Calculated properties

compound  symmetry  system  theory  remark  result
bare Si(100), with buckled dimers (p(2×2))  -  GeCl4 adsorbed, 1.18 nm² cell  transition-state theory on HSE06-D3(BJ)//r2SCAN+rVV10  not checked against measurements; a lower, reacted state exists  Arrhenius activation energy of molecular desorption at 250 °C 0.54 eV; decadic logarithm of the molecular desorption rate constant in s⁻¹ at 150 °C 9.3; decadic logarithm of the molecular desorption rate constant in s⁻¹ at 250 °C 10.5; decadic logarithm of the molecular desorption rate constant in s⁻¹ at 350 °C 11.3; decadic logarithm of the molecular desorption rate constant in s⁻¹ at 450 °C 11.9
fcc Al  -  substitutional Fe (FeAl)  GGA-PBEsol  this method missed its lab check  one third of the trace of the isotropic elastic dipole tensor, Tr(P)/3 (positive if the defect expands the lattice) -6.8 eV
one CO molecule on free-standing graphene with a six-atom hole (one ring) whose 6 rim atoms are replaced by O  -  -  transition-state theory on RPBE-D3(0) on r2SCAN+rVV10 geometries  not checked against measurements; rough, by a factor of ten or more; no tunnelling  decadic logarithm of the sheet penetration rate (s⁻¹ per opening, from free gas at 1 bar, 25 °C) 1.6; decadic logarithm of the sheet penetration rate (s⁻¹ per opening, from free gas at 1 bar, 400 °C) 3.8
the reaction Ru(CH2CHCHCH2)(PhEt)* → Ru(CH2CHCHCH2)* + PhEt* on Ru(0001) precovered with 10.1 H per nm²  -  1.59 nm² cell, PhEt: ethylbenzene  optB88-vdW//rev-vdW-DF2  the same calculation in rev-vdW-DF2 missed its lab check on clean surfaces' barriers; the barrier may be far too high, as the path may not begin at the reactant's lowest pose; the search may have missed a lower arrangement of the layer  activation energy from the adsorbed reactant 0.41 eV; transition-state energy relative to the gas-phase reactant -2.34 eV
hexagonal La2O3  #164  substitutional Al impurity at the La site (AlLa), charge -1, spin 1/2, about Cs symmetry, nucleus: Al with 4 O at 1.79 to 1.81 Å, part of the defect, 3.92 Å from the atom with the most spin  DD-PBE0 on HSE06 geometries  the cell is far too small for this state; the isotropic part lacks core polarization  isotropic hyperfine parameter a for ²⁷Al 16.3 MHz; b(²⁷Al) = (A_∥ − A_iso)/2 0.40 MHz
cubic BAs  F-43m  H migration by the interstitial mechanism, path: the lowest for long-range travel, charge +1  GGA-PBEsol  not checked against measurements  activation barrier for hopping 0.56 eV; migration volume (positive if pressure raises the barrier) -3.3 Å³; dE_m/dε for in-plane biaxial strain, (001) plane (ε > 0 in tension, min. over orientations) 39 meV/%; highest slope of migration energy vs. tensile biaxial strain in the (001) plane among hop orientations 52 meV/%; smallest signed change in migration barrier per unit tensile strain over all orientations, uniaxial stress along [110] 7 meV/%; largest (most positive) strain coefficient of the migration energy among orientations, under uniaxial tension along [110] 44 meV/%
Zn and Sn co-doped wurtzite GaN (8.33% and 8.33% of cation sites, respectively)  -  cell and ions relaxed to zero stress, one Ga40Zn4Sn4N48 SQS cell, single ferroelectric domain  r2SCAN+rVV10  this method missed its lab check  d33 3.5 pm/V; d31 -1.7 pm/V; d15 -3.8 pm/V; d33,f (clamped film, along c) 2.53 pm/V
gas-phase reaction GaH2(SH) → GaH + H2S  -  -  CCSD(T)//PBE0-D3(BJ)  not checked against measurements  reaction enthalpy at 298 K 150.8 kJ mol⁻¹
dissociative electron ionisation of an isolated MgH2 molecule giving neutral MgH, H⁺ and 2 outgoing electrons  -  -  ωB97M-V//ωB97X-D3(BJ)  not checked against measurements  thermochemical threshold at 0 K 16.52 eV
wurtzite Al0.75Sc0.25N with Zr on 6.25% of the cation sites and compensating vacancies on 2.08% of the cation sites  -  (0001) film at +3% biaxial strain, one quasi-random Al32Sc12Zr3N48 cell, single domain  r2SCAN+rVV10  not checked against measurements; functionals disagree widely  stress-form piezoelectric constant (e33) 6.95 C/m²
W_2 cluster on H-terminated 4H-SiC(0001) (one H per top-layer Si atom)  -  minimum-energy geometry found, adsorbate–surface reaction allowed  GGA-PBEsol  the same calculation in r2SCAN+rVV10 missed its lab check; it reacts with the surface, and a lower structure may well be missing  energy per atom to break the cluster up completely into isolated adatoms on the surface 1.58 eV; formation energy per metal atom (reference: bulk metal) 3.66 eV; average energy per atom needed to remove all atoms of the cluster from the surface to vacuum as free atoms 5.49 eV
aqueous [AgCl2]⁻ ion  -  linear structure, 2S + 1 = 1  B3LYP-D4/C-PCM with no outer waters  -  bond length d(Ag-Cl) 2.374 Å
an isolated pair of neutral Rb and Bi atoms  -  lowest electronic state found, relative to the separate atoms  scalar-relativistic r2SCAN  not checked against measurements  energy relative to the separated atoms at R = 0.35 Å 10440.7 eV; energy relative to the separated atoms at R = 0.4 Å 7211.4 eV; energy relative to the separated atoms at R = 0.45 Å 5071.4 eV; energy relative to the separated atoms at R = 0.5 Å 3628.0 eV; energy relative to the separated atoms at R = 0.6 Å 1996.8 eV; energy relative to the separated atoms at R = 0.7 Å 1182.2 eV
the reaction iPr-amd* + H2O* → HiPr-amd* + OH* on Cu(111)  -  HiPr-amd: N,N'-diisopropylacetamidine, iPr-amd: N,N'-diisopropylacetamidinate  r2SCAN+rVV10//rev-vdW-DF2  not checked against measurements  reaction energy relative to isolated adsorbed species, without coadsorbate interactions -0.24 eV
gaseous TeMe(NCO)⁻  -  doublet, anion of: (isocyanato)(methyl)tellurium  ωB97X-D3(BJ)  -  r(Te-C) (center to ligand) 2.131 Å; tellurium–nitrogen distance 2.652 Å; carbon–tellurium–nitrogen angle 77 deg
aqueous substitution reaction between H3PO4 and Ti(OH)3(OSi(OH)3) yielding Ti(OH)3(OP(O)(OH)2) and Si(OH)4  -  1 M undissociated species in pure water, implicit solvent only  PBE0-D3(BJ)/SMD//B3LYP-D4  checked against only a few measurements  ΔG of reaction (25 °C) -9.1 kJ mol⁻¹
amorphous InGaZnO4 with 6.9 OH/nm²  -  reaction O-H* + SiMe3(NMe2) → O-SiMe3* + HNMe2 (first ligand exchange), periodic surface cell, 1.16 nm²  RPBE//r2SCAN+rVV10  r2SCAN+rVV10 missed its lab check on barriers; one patch of a glass that a learned potential made  activation energy from the adsorbed state 0.20 eV; apparent activation energy (TS relative to the separated reactants) 0.60 eV; reverse activation energy from the adsorbed products 0.87 eV; overall activation energy, largest rise from any state to a later one, with desorption included 1.08 eV
Ir single atom on suspended monolayer h-BN with a single V_N defect  -  at its adsorption site for approach from above, sheet supercell of 71 atoms  HSE06+rVV10 on r2SCAN+rVV10 geometries  -  energy of the highest occupied state referenced to the atom-side vacuum level -6.07 eV; E_LUMO vs. vacuum level on the side with the atom -2.20 eV
TiCl4 adsorbed on TiN(111), with a full layer of O in the places of the next N  -  coverage 1.08 per nm², intact  r2SCAN+rVV10  not checked against measurements; an idealized termination  adsorption energy (negative if bound) -0.45 eV
h-BN  P63/mmc  Nb on B's site, in the growth that favours it most, with chemical potentials relative to the elements of -0.87 eV for Nb and -0.86 eV for B  r2SCAN+rVV10 with HSE06 band edges  not converged with the cell's size; not checked against measurements  formation energy in the +1 charge state with the Fermi level at the valence band maximum 2.91 eV; formation energy in the 0 charge state with the Fermi level at the valence band maximum 5.71 eV; formation energy in the -1 charge state with the Fermi level at the valence band maximum 10.19 eV; formation energy in the -2 charge state with the Fermi level at the valence band maximum 15.37 eV; ΔH_f (E_F = E_VBM + E_g/2) 5.67 eV
monoclinic ZrO2  #14  complex formed by an interstitial H atom and interstitial O (H_i–O_i), charge 0, spin 1/2, about C1 symmetry, nucleus: O with 3 Zr at 2.04 to 2.13 Å, 2.38 Å from the atom with the most spin  PBEsol on HSE06 geometries  this charge is never the stable one  isotropic part of the ¹⁷O hyperfine tensor -19.6 MHz; axial component of the ¹⁷O hyperfine tensor, (A∥ − A_iso)/2 -15.4 MHz; ¹⁷O quadrupolar coupling constant C_Q 0.93 MHz; integrated spin magnetization in the atom's Voronoi volume 0.096 electrons
the gas-phase dissociative electron attachment e⁻ + AlH(SH) → Al(SH) + H⁻  -  -  CCSD(T)//ωB97X-D3(BJ)  not checked against measurements  thermochemical threshold at 0 K 1.03 eV
wurtzite AlN  P63mc  O on N's site next to a vacancy of N, charge -2  r2SCAN meta-GGA  -  Bader charge of one Al atom 1.1 Å from the defect center 1.62 e; Bader charge of one Al atom 1.7 Å from the defect center 2.36 e; q_Bader(Al) averaged over 2 atoms 2.4 Å from the defect center 1.23 e; q_Bader(N) averaged over 2 atoms 2.8 Å from the defect center -2.43 e; q_Bader(Al) averaged over 2 atoms 2.9 Å from the defect center 2.41 e; Bader charge of one Al atom 3.4 Å from the defect center 1.24 e
CO2* → CO* + O* on W(110)  -  -  RPBE//rev-vdW-DF2  not checked against measurements  reaction energy relative to isolated adsorbed species, without coadsorbate interactions -1.56 eV